Simulation summary

- Pd₂P₄S₅O₇ in P1, triclinic: r²SCAN (remark: doubtful: the cell and its end members may not have kept one structure) formation energy referenced to the Pmna phases of PdP₂O₆ and PdP₂S₆ -3.846 meV/atom